{"compound": "methyl-terminated amorphous SiO2 with residual OH (2.8 Si-CH3 and 1.4 OH per nm²), a model of SiOCH", "system": "reaction O-H* + Ru(dmbd)(CO)3 → O-Ru(CO)3(dmbd·H)* (Ru(dmbd)(CO)3 = tricarbonyl(2,3-dimethylbutadiene)ruthenium) at a full inhibitor layer of acetic acid (bound by AcOH + OH* → C2H3O2* + H2O; 0.7 per nm²), 1.45 nm² cell, gas at 10 Pa", "method": "transition-state theory on ωB97M-V//r²SCAN+rVV10", "remark": "not checked against measurements; an unconfirmed saddle; one patch of a glass that a learned potential made; the product can fall back, so it assumes a further step that takes 1 s; the slab may have a lower form; with estimated vibrations", "log10 of the net turnover frequency in s⁻¹ at 150 °C, neglecting competing reactions": -33.4, "log10 of the net turnover frequency in s⁻¹ at 250 °C, neglecting competing reactions": -29.9, "log10 of the net turnover frequency in s⁻¹ at 350 °C, neglecting competing reactions": -27.6}
{"compound": "clean W(110) surface", "system": "reaction MoOCl4 → MoOCl3* + Cl* at a full inhibitor layer of acetic acid (bound by AcOH → C2H3O2* + ½ H2; 7.4 per nm²), 1.48 nm² cell, gas at 10 Pa", "method": "transition-state theory on rev-vdW-DF2//r²SCAN+rVV10", "remark": "not checked against measurements; each molecule is taken to wait as the bound ion; from a constrained structure, not a true saddle; the adsorbed precursor is ionized, so this holds only at about one per cell; the inhibitors move aside, over an unknown barrier; the product can fall back, so it assumes a further step that takes 1 s; the top may be a constrained point on the way into the layer; with estimated vibrations", "log10 of the net turnover frequency in s⁻¹ at 250 °C, neglecting competing reactions": -15.1, "log10 of the net turnover frequency in s⁻¹ at 400 °C, neglecting competing reactions": -10.3, "log10 of the net turnover frequency in s⁻¹ at 550 °C, neglecting competing reactions": -10.5}
{"compound": "amorphous Si3N4 with 4.3 NH2 and 4.3 NH per nm², carrying the product of Mo(C6H6)2 → Mo(C6H6)* + C6H6", "system": "reaction Mo(C6H6)* + H2 → Mo(H2)* + C6H6 (with the co-reactant's H-H bond parted), 1.16 nm² cell, gas at 10 Pa", "method": "transition-state theory on r²SCAN+rVV10", "remark": "not checked against measurements; a higher saddle may lie on the way; a lower path may exist; a structure isn't fully relaxed; includes a rearrangement of the surface; its edge-sharing tetrahedra may be unusually reactive; its electronic state is in doubt; one patch of a glass that a learned potential made; the adsorbed molecule has a nearly broken bond; the adsorbed product is no minimum; the precursor's own reaction is doubtful; the products lie above the transition state; the saddle may be that of another motion; the slab has a lower form; with estimated vibrations", "log10 of the net turnover frequency in s⁻¹ at 150 °C, neglecting competing reactions": -21.2, "log10 of the net turnover frequency in s⁻¹ at 250 °C, neglecting competing reactions": -16.6, "log10 of the net turnover frequency in s⁻¹ at 350 °C, neglecting competing reactions": -13.6, "log10 of the net turnover frequency in s⁻¹ at 450 °C, neglecting competing reactions": -11.4}
{"compound": "amorphous Al2O3 surface with an OH density of 7.2 nm⁻²", "system": "reaction O-H* + HfCp2Cl2 → O-Hf(C5H5)2Cl* + HCl (HfCp2Cl2 = dichlorobis(cyclopentadienyl)hafnium), 1.11 nm² cell, gas at 10 Pa", "method": "transition-state theory on ωB97M-V//r²SCAN+rVV10", "remark": "r2SCAN+rVV10 missed its lab check on sticking probabilities; no saddle was found; one patch of a glass that a learned potential made; the slab has a lower form; with estimated vibrations", "log10 of the net turnover frequency in s⁻¹ at 150 °C, neglecting competing reactions": 4.1, "log10 of the net turnover frequency in s⁻¹ at 250 °C, neglecting competing reactions": 4.1, "log10 of the net turnover frequency in s⁻¹ at 350 °C, neglecting competing reactions": 4.0, "log10 of the net turnover frequency in s⁻¹ at 450 °C, neglecting competing reactions": 4.0}